First-principles data

TaWC2 in P3m1, -3.6% uniaxial strain along [1-100], other dimensions held | PBE (remark: doubtful) | energy relative to the unstrained structure: 15.75 meV/atom
tetragonal Ni3PtCo3W in P-4m2, #115, [110] axis strained uniaxially by +2% | CHGNet 0.3.0 (machine-learned potential) | energy relative to the unstrained structure: 2.036 meV/atom | stress along the uniaxial loading direction (positive for tension): 2.813 GPa